Calculated properties

LaYNb2O8 [C2] | PBE | heat of formation: -3.1 eV/atom
rocksalt scandium mononitride | LAK (remark: doubtful: it includes the strain energy of another functional's geometry) | heat of formation: -2.1 eV/atom; vs experiment: formation enthalpy -284.5 kJ/mol, or -1.474 eV/atom (single crystal, 298 K)
Pt8GeSi3 [C2/m, monoclinic] | PBEsol | heat of formation: -0.7 eV/atom
Li2SeS [P63mc, hexagonal] | r²SCAN | heat of formation: -1.1 eV/atom
thortveitite (scandium pyrosilicate) [C2/m, monoclinic] | PBE | heat of formation: -3.2 eV/atom
scandium(III) oxide (Sc2O3) [R-3, rhombohedral] | PBE (remark: doubtful: it includes the strain energy of another functional's geometry) | heat of formation: -3.5 eV/atom; vs experiment: Sc2O3 (Ia-3): formation enthalpy -1918.8 kJ/mol (298 K)
Sn4Au4ScLu3 [P-43m, cubic] | r2SCAN+rVV10 | heat of formation: -0.9 eV/atom
InNi2La2 [P4/mbm, tetragonal] | LDA (remark: doubtful: it includes the strain energy of another functional's geometry) | heat of formation: -0.4 eV/atom
InAuTe2 [P3m1, trigonal] | LDA (remark: doubtful: it includes the strain energy of another functional's geometry) | heat of formation: 0.0 eV/atom
Ti2PbSrO6 [P4mm, tetragonal] | PBE | heat of formation: -2.7 eV/atom
tetragonal silicon(IV) sulfide [I-42d, tetragonal] | SevenNet-l3i5 (machine-learned potential) | heat of formation: -0.6 eV/atom; vs experiment: SiS2 (Ibam): formation enthalpy -250.6 kJ/mol (298 K)
Al3InMg2O8 [Cm, monoclinic] | MACE-MPA-0 (machine-learned potential) | heat of formation: -2.8 eV/atom
HfTa2Nb3N6 [Cm] | PBE | heat of formation: -1.1 eV/atom
RuNiSi4 [P4/mmm] | PBEsol | heat of formation: -0.4 eV/atom
Ge2Sc2Se5 [P-3m1] | LDA (remark: doubtful: it includes the strain energy of another functional's geometry) | heat of formation: -1.0 eV/atom
B1 aluminium arsenide | PET-OMAD-S (machine-learned potential) | heat of formation: -0.2 eV/atom; vs experiment: AlAs (F-43m): formation enthalpy -27 kcal/mol, or -0.585 eV/atom